Mg₂O₄Si (No. 70) | r²SCAN+SOC | valence spin splitting 0.00 meV | valence spin splitting coefficient α 0.00 eV Å | conduction spin splitting 0.00 meV | conduction spin splitting coefficient α 0.00 eV Å
Sc2AuSe (Cmcm) | r2SCAN | plasma frequency 3.18 eV | rms Fermi velocity 4.10 ×10⁵ m/s | resistivity times mean free path 21.3 ×10⁻¹⁶ Ω m² | lowest plasma frequency 1.41 eV | highest plasma frequency 4.41 eV | resistivity times mean free path along best axis 11.2 ×10⁻¹⁶ Ω m²
LiNdSn2 (Cmcm) | r2SCAN | states at Fermi level with spin-orbit coupling 0.25 per eV per atom
Ho-Ni-Sn compound Ho₂NiSn₆ (No. 65) | r2SCAN | bulk modulus 71 GPa
Al₂CHf₄N (No. 164) | r2SCAN | energy of formation -1.0 eV per atom
magnesium titanium oxide MgTi₂O₅ (No. 36) | r²SCAN shifted to the HSE06 gap | refractive index at 589 nm (along a) 2.14 | refractive index at 589 nm (along b) 2.19 | refractive index at 589 nm (along c) 2.20 [experimental value: MgTi2O5 (Cmcm): refractive index = 2.23 (at 589 nm, greatest principal value), refractive index = 2.19 (at 589 nm, middle principal value)]
Fe-Pd-Au compound FePd₄Au₃ (No. 123) | r2SCAN | field gradient Vzz (Fe) 0.66 ×10²¹ V/m² | field gradient's asymmetry (Fe) 0.00
FePdTe4 (P2/m) | r²SCAN+rVV10 | bulk modulus 49 GPa
rubidium terbium zinc telluride RbTbZnTe₃ (No. 63) | r²SCAN+rVV10 | quadrupole coupling size (Zn) 8.05 MHz | highest NQR line (Zn) 2.28 MHz
Cu₄Ge₃SbSr₂ (No. 115) | r2SCAN | unscreened plasma energy of free electrons 4.53 eV | least unscreened plasma energy over polarisations 3.73 eV | lowest plasmon 13.50 eV | plasmonic quality −ε1/ε2 at 633 nm 0.68 | sunlight absorbed by an opaque piece 38 % | daylight through a 10 nm film 52 %
Ca-Sc-Pd compound Ca₂ScPd₉ (No. 123) | r2SCAN | mean Bader charge (Ca) 1.33 e | mean Bader charge (Sc) 1.67 e | mean Bader charge (Pd) -0.48 e
monoclinic MoO₄Rb₂ | r2SCAN | gap slope with pressure 24.1 meV/GPa | calculated gap slope with log volume -0.68 eV | calculated least direct gap slope with log volume -0.52 eV | hydrostatic bulk modulus 28.2 GPa
zinc tin arsenide ZnSnAs₂ (No. 160) | r²SCAN+rVV10 | interband ε2 (3 eV) 9.3 | interband ε2 (5 eV) 13
C₁₆H₁₀O₂S (No. 2) | r²SCAN+rVV10 | bulk over shear modulus 2.45 | longitudinal sound speed 3.77 km/s | transverse sound speed 1.94 km/s | mean sound speed 2.17 km/s | Debye temperature 297 K | minimum lattice thermal conductivity 0.90 W/(m K)
GdYO3 (Pnma) | r2SCAN | electron mass (along c) 21 m_e | electron mass (along a) 29 m_e
thallium titanium tin chloride TlTiSn₂Cl₈ (No. 2) | r²SCAN+U+rVV10 | energy of formation -1.4 eV per atom
potassium copper plutonium sulfide KCuPuS₃ (No. 63) | r2SCAN | sizes of spin moments (with spin-orbit coupling, Pu) 3.91 μB | net spin moment (with spin-orbit coupling) 3.86 μB per formula unit
Na4CoO4 (P-1) | r²SCAN+U | elastic constant (C44) 23.3 GPa | elastic constant (C55) 27.9 GPa | elastic constant (C66) 32.2 GPa | elastic constant (C14) -2.3 GPa | elastic constant (C15) 8.5 GPa | elastic constant (C16) 1.1 GPa
calcium silver sulfide CaAg₂S₂ (No. 164) | r2SCAN | elastic constant (C11) 105 GPa | elastic constant (C12) 50.1 GPa | elastic constant (C13) 46.3 GPa | elastic constant (C33) 98.8 GPa | elastic constant (C44) 32.2 GPa | elastic constant (C14) 6.3 GPa
BaCaSn4 (F-43m) | r2SCAN | reflectance (450 nm) 55 % | reflectance (550 nm) 68 % | reflectance (633 nm) 75 % | reflectance (650 nm) 76 %
As₂GeTe₄ (No. 166) | r²SCAN+SOC | valence spin splitting 0.00 meV | valence spin splitting coefficient α 0.00 eV Å | conduction spin splitting 0.00 meV | conduction spin splitting coefficient α 0.00 eV Å
nickel copper arsenide Ni₆Cu₅As (No. 71) | r2SCAN | calculated band gap 0.0 eV
Tl2Ra3O5Cl2 (I4/mmm) | r2SCAN | interband ε2 (0.5 eV) 0.00 | interband ε2 (0.75 eV) 0.00 | interband ε2 (1 eV) 0.05 | interband ε2 (1.25 eV) 1.6 | interband ε2 (1.5 eV) 1.5 | interband ε2 (2 eV) 0.93
Cs2Li2HfSe4 (C222) | r²SCAN+rVV10 | energy of formation -1.5 eV per atom
Ta6Mn7 (R-3m) | r2SCAN | energy of formation -0.1 eV per atom
Ca-Y-Au compound CaY₂Au₆ (No. 191) | r2SCAN | states at the Fermi level per eV per atom of its element (Ca 3d) 0.33 | states at the Fermi level per eV per atom of its element (Y 4d) 1.07 | states at the Fermi level per eV per atom of its element (Au 5d) 0.060
GdYCu2O2Te2 (P4mm) | r2SCAN | distance to the next valence band of its spin 0.00 eV
Sr4IrGe (C2/c) | r2SCAN | electrons per atom (filled shells, Ir 5d) 8.8 | band centre from the Fermi level (filled shells, Ir 5d) -1.84 eV | electrons per atom (filled shells, Ge 4s) 1.8 | band centre from the Fermi level (filled shells, Ge 4s) -7.64 eV | electrons per atom (filled shells, Ge 4p) 4.2 | band centre from the Fermi level (filled shells, Ge 4p) -1.28 eV
Sc-Ir-Au compound Sc₂IrAu (No. 123) | r2SCAN | nearest neighbours (Sc–Ir) 2.80 Å | nearest neighbours (Sc–Au) 2.93 Å
CaGeHfO₅ (No. 15) | r²SCAN+SOC | valence spin splitting 0.00 meV | valence spin splitting coefficient α 0.00 eV Å | conduction spin splitting 0.00 meV | conduction spin splitting coefficient α 0.00 eV Å
BCaFeN (No. 129) | r2SCAN | quadrupole coupling size (N) 1.41 MHz | highest NQR line (N) 1.06 MHz
Pd-Pt-Ag compound PdPt₂Ag (No. 166) | r2SCAN | mean spins with what they induce (Pd) 0.65 μB